substoichiometric polar Pca2_1 ZrO2 with uncompensated oxygen vacancies occupying 3.12% of the O sublattice, (111)-oriented layer strained -2% along both in-plane axes, Zr32O62 cell | DFT-LDA (remark: not checked against measurements) | a-axis lattice constant 5.164 angstrom | cell length b 4.981 angstrom | cell parameter c 4.971 angstrom